{"compound": "Rb3AsBr6", "space_group": "P21/c", "method": "r2SCAN+rVV10", "computed energy band gap [eV]": 3.32}
{"compound": "C6H6N6S", "space_group": "No. 14", "method": "HSE", "computed energy band gap [eV]": 4.77}
{"compound": "Pb3MgCl8", "space_group": "R-3m", "method": "HSE", "computed energy band gap [eV]": 4.18}
{"compound": "AgPuO(PO4)", "space_group": "No. 15", "method": "r2SCAN+U", "computed energy band gap [eV]": 1.38}